Calculated properties

We ran ωB97M-V//ωB97X-D3(BJ) on the gas-phase dissociative electron attachment e⁻ + MoO(OEt) → Mo(OEt)⁻ + O (remark: not checked against measurements) and found that its 0 K thermochemical limit for the reaction is 5.87 eV.

When gas-phase dissociative attachment (e + ZrH<sub>3</sub>(SH) → SH + ZrH<sub>3</sub>⁻) is calculated with CCSD(T)//ωB97X-D3(BJ) (remark: not checked against measurements; a ground state's spin is unsure), the 0 K thermochemical limit for the reaction is 3.34 eV.